{"compound": "AgH4C2N3O2", "space_group": "P21/c", "method": "revPBE0", "calculated energy gap [eV]": 4.63}